Simulation summary

| Crystal | Symmetry | System | Functional | Remark | Result |
|---|---|---|---|---|---|
| 4H-silicon carbide | P6_3mc, hexagonal | (Va(Si) + P(Si)) complex, Si h site and Si k site, spin polarization 3 μB at q=0, 2 μB at q=-1, metastable atomic arrangement at q=-1 | HISS | the spin is unsure; this method missed its lab check | acceptor ionization energy (-/0) 2.22 eV; Ec − ε(-/0) 1.46 eV |
| polar orthorhombic (Pca21) Hf0.5Zr0.5O2 with Mg on 3.12% of the cation sites and compensating vacancies on 1.56% of the O sites | - | film orientation (001), biaxial strain +1%, one Zr16Hf15MgO63 SQS, switching path: uniform, via Pbcm, oxygen through the cation planes | r2SCAN+rVV10 | this method missed its lab check; real films switch at far lower fields | ideal coercive field from the steepest point of the switching energy profile, forward 15.5 MV/cm; homogeneous-switching coercive field from the path's steepest slope, backward 15.5 MV/cm |